DFT results

compound	space group	functional	K/G	compressional wave velocity [km/s]	transverse speed of sound [km/s]	mean sound speed [km/s]	characteristic Debye temperature Θ [K]	minimal lattice thermal conductivity (k$_{min}$) [W/(m·K)]
cubic Cs$_2$RbCoH$_6$	Fm$\bar{3}$m, #225	DFT (r2SCAN)	1.67	3.25	1.87	2.08	241	0.59